Calculated properties

| Compound | Symmetry | System | Theory | Result |
|---|---|---|---|---|
| Mg2SnSiAs4 | I-4 | -1% biaxial strain in the (110) plane | PET-OMAD-S (machine-learned potential) | energy relative to the unstrained cell 1.370 meV/atom; mean in-plane stress, positive in tension -0.878 GPa |
| InGa5Sc2N8 | P-42m, #111 | +1% uniaxial strain along [001] | GFN1-xTB (tight binding) | energy relative to the unstrained cell 0.332 meV/atom; uniaxial stress, positive in tension 0.894 GPa |